First-principles data

* SiTeS (space group P-1): DFT-r2SCAN shear modulus 6 GPa, Young's modulus 14 GPa
* BaGa2O4 (barium gallate) (space group P63): r2SCANh, of the electrons alone, at long wavelengths birefringence 0.024, refractive index 1.766